Calculated properties

Within AM05, cubic perovskite CsCdBr₃ (remark: doubtful) is found to have a hole mass (harmonic mean over directions) of 1.175 m_e.
LuYO₃ (space group C2/m) was studied in PBEsol, where its hole mass (harmonic mean over directions) equals 0.888 m_e.
LaMnFeIr₂As₁₂ (space group P-1) was studied in PBE, where its hole mass (harmonic mean over directions) equals 0.144 m_e and its energy of mixing from LaMn2Ir2As12 and LaFe2Ir2As12 in the C2/m structure equals -22.44 meV/atom.
ordered SnS₀.₅Se₁.₅ (space group Pm) was studied in r²SCAN+rVV10 (remark: doubtful), where its hole mass (harmonic mean over directions) equals 0.626 m_e.
Within PBE+D3(BJ), an isolated sheet of ZrSSe (space group P3m1) (thickness of 2 layers) is found to have a hole mass (harmonic mean over directions) of 0.211 m_e.
CuAu-ordered In₀.₅Ga₀.₅P (space group P-4m2) was studied in GLLB-SC, where its hole mass (harmonic mean over directions) equals 0.219 m_e.
Sn3O4 (space group P42/mbc) was studied in r2SCAN, where its hole mass (harmonic mean over directions) equals 1.134 m_e and its highest zone-centre vibration of the computed cell equals 621.7 cm⁻¹.
Within mBJ, MoW2Sn6 (space group C222) (remark: doubtful: the gap is so narrow that the bands may be inverted) is found to have a hole mass (harmonic mean over directions) of 0.553 m_e.
Y2TaNbO8 (space group P2) was studied in PBE, where its hole mass (harmonic mean over directions) equals 1.804 m_e.
A sheet of MoSeTe (space group P-3m1) (3 layers) was studied in RPBE, where its hole mass (harmonic mean over directions) equals 0.709 m_e.
Within PBEsol, Rb₂SnBrCl₅ (space group I4mm) (remark: doubtful) is found to have a hole mass (harmonic mean over directions) of 1.221 m_e.
Within LDA, YInSc2N4 (space group Pmm2) is found to have a hole mass (harmonic mean over directions) of 0.370 m_e, a shear modulus (Hill average) of 130.6 GPa, a Young's modulus (Hill average) of 322.4 GPa, a highest zone-centre vibration of the computed cell of 605.4 cm⁻¹, an energy of mixing from YScN2 and InScN2 in the Pmmn structure of 8.395 meV/atom and a Poisson's ratio (Hill average) of 0.234.